A surface Hf atom (bonded to 7 O, and to F of the adsorbate; 1.6 Å below the adsorbate-free surface's top heavy atom) beside intact adsorbed SiF2 on amorphous HfO2 with 6.7 OH per nm² (coverage 0.84 per nm²) was studied in HSE06 ΔSCF on r2SCAN+rVV10 geometries (remark: its lab check passed, but had no case like this; one small patch, and a learned potential made the glass; less sure for a transition metal in a compound), where its Hf 4f7/2 CLS relative to the substrate component equals 1.04 eV.